Computed values

## wurtzite zinc oxide, gallium substituting for zinc (Ga_Zn), with 5.56% gallium
DFT (PBE) results
lattice constant a: 3.291 angstrom
unit-cell parameter c: 5.325 angstrom
average nearest-neighbor distance at the 4-coordinate dopant site: 1.907 angstrom
ΔV/V (per-atom volumes): 0.590 %

## gold(I) oxide in the cuprite structure, neutral missing gold atom (V_Au), Au-rich case, periodic cell with 24 atoms
MS2 results
remark: doubtful: it includes the strain energy of another functional's geometry
defect formation energy: -0.72 eV

## lithium niobite (LiNbO2), (11-20) facet, 7.3 Å slab
DFT (PBE) results
calculated band gap Eg: 0.37 eV

## intermetallic Mn2AgAl [P4/mmm], copper substituting for manganese (Cu_Mn), with 25% copper
DFT (LDA) results
remark: not the ground state
lattice constant a: 2.727 angstrom
unit-cell parameter c: 7.125 angstrom
average nearest-neighbor distance at the 12-coordinate dopant site: 2.662 angstrom
ΔV/V (per-atom volumes): 0.243 %

## tungsten vanadium oxide WVO4 [Cmmm]
PET-OMat-S (machine-learned potential) results
remark: doubtful: it relaxed to a cell whose proportions differ from the given one's by over 8%
GH: 81.55 GPa
Young's modulus (Voigt–Reuss–Hill average): 216.7 GPa

## Ge2TeS, sheet
DFT (PBE) results
ΔHf: -0.11 eV/atom

## Ba2PCl [R-3m], (11-20) facet, 4.6 Å slab
DFT (PBE) results
remark: doubtful: it includes the strain energy of another functional's geometry
surface energy: 0.46 J/m²

## ullmannite (nickel antimony sulfide), (001) facet, 11.9 Å slab
DFT (r2SCAN) results
remark: doubtful: it includes the strain energy of another functional's geometry
surface energy: 0.52 J/m²

## tetragonal STO [I4/mcm], indium substituting for titanium (In_Ti), sublattice concentration 1/8
DFT (PBEsol) results
lattice constant a: 5.539 angstrom
unit-cell parameter c: 7.898 angstrom
average nearest-neighbor distance at the 6-coordinate dopant site: 2.099 angstrom
ΔV/V (per-atom volumes): 2.670 %

## titanium telluride Ti5Te4 [I4/m], neutral missing titanium atom (V_Ti) (12-fold site), cell size N_atoms = 27
DFT (PBE) results
DOS within ~0.4 eV of EF: 0.900 states/eV per atom

## intermetallic V2MnFe [P4/mmm], (110) facet, 6.0 Å slab
DFT (PBE) results
remark: doubtful
work function Φ: 4.71 eV

## SnGeBi4Te8 [Cm], sheet, 1 layer
PBE+D3(BJ) results
remark: doubtful
ionization energy: 5.07 eV